DFT results

Compound  Symmetry  Functional  Magnetic moment [μB per atom]
TlAc₂I₂  R3̄m  vdW-DF3-opt2  0.00
iron diantimonide  Pnnm  DFT-r2SCAN  0.00